BEEF-vdW run on In4Sb3Bi [P-43m] finished: lowest optical phonon at the zone centre (negative if imaginary) = 28.76 cm⁻¹
r²SCAN run on Pt2Ge3SeTe4 [Imm2] finished: lowest optical phonon at the zone centre (negative if imaginary) = 39.90 cm⁻¹
PBEsol run on AlGa3TiO8 [Cm], at 5 GPa finished: lowest optical phonon at the zone centre (negative if imaginary) = 72.56 cm⁻¹, mean electronic relative permittivity = 4.277, long-wavelength refractive index (mean over directions) = 2.068
PBEsol run on YGa2Ge2 [P-3m1] finished: lowest optical phonon at the zone centre (negative if imaginary) = 83.33 cm⁻¹, resistivity from phonons at 300 K (in the basal plane) = 14.24 μΩ cm, resistivity from phonons at 300 K (along c) = 31.84 μΩ cm, electron-phonon coupling constant λ = 0.340, electrons' mean free path at 300 K = 11.30 nm
HSE06 run on Mg2Y3Al [P-3m1] finished: lowest optical phonon at the zone centre (negative if imaginary) = 95.87 cm⁻¹
r²SCAN run on BaPbMgO2Br2 [Cm] finished: lowest optical phonon at the zone centre (negative if imaginary) = 60.57 cm⁻¹, mean electronic relative permittivity = 3.937, long-wavelength refractive index (mean over directions) = 1.984
optPBE-vdW run on Ta2P3 [P-6m2] finished: lowest optical phonon at the zone centre (negative if imaginary) = 103.1 cm⁻¹
HSE06 run on Zr2AuP [Amm2] finished: lowest optical phonon at the zone centre (negative if imaginary) = 106.2 cm⁻¹
PET-MAD-S 1.6 (machine-learned potential) run on Au2B2STe2Se [C2] finished: lowest optical phonon at the zone centre (negative if imaginary) = 14.65 cm⁻¹
MACE-MPA-0 (machine-learned potential) run on hexagonal molybdenum phosphide, [11-20], [1-100] shear strain component = +2.25% finished: lowest optical phonon at the zone centre (negative if imaginary) = 197.8 cm⁻¹
r²SCAN run on Ga2Al3P3N2 [R3m] finished: lowest optical phonon at the zone centre (negative if imaginary) = 70.95 cm⁻¹
MACE-MPA-0 (machine-learned potential) run on ScIrRhGa [F-43m] finished: lowest optical phonon at the zone centre (negative if imaginary) = 146.7 cm⁻¹
PBEsol run on CoAuSn4 [P4/mmm] finished: lowest optical phonon at the zone centre (negative if imaginary) = 61.46 cm⁻¹, resistivity from phonons at 300 K (in the basal plane) = 17.84 μΩ cm, resistivity from phonons at 300 K (along c) = 16.89 μΩ cm, electron-phonon coupling constant λ = 0.344, electrons' mean free path at 300 K = 8.961 nm
HISS run on Be2Si [Fm-3m] finished: lowest optical phonon at the zone centre (negative if imaginary) = 383.3 cm⁻¹
MACE-MPA-0 (machine-learned potential) run on YVOSe2 [C2/m], at a pressure of 2.5 GPa finished: lowest optical phonon at the zone centre (negative if imaginary) = 68.70 cm⁻¹
r²SCAN run on wurtzite GaN [P63mc] finished: lowest optical phonon at the zone centre (negative if imaginary) = 142.6 cm⁻¹, mean electronic relative permittivity = 5.424, long-wavelength refractive index (mean over directions) = 2.329, birefringence (extraordinary less ordinary index) = 0.035 [experiment: electronic permittivity = 5.47 (from refractive index squared), refractive index = 2.33 (hexagonal, at 1240 nm, at 1 eV)]